First-principles data

BaSrTiSnO₆ (Pmmm, #47) / GGA-PBEsol (remark: doubtful: the cell and its end members may not have kept one structure) / enthalpy of mixing ΔH_mix from the P4/mmm end members Ba₂TiSnO₆ and Sr₂TiSnO₆: 2.418 meV atom⁻¹